Simulation summary

compound  symmetry  theory  energy of mixing from SnBiTe3 and SiBiTe3 in the P-31m structure [meV/atom]
SnSiBi2Te6  P31m  vdW-DF-C09  5.925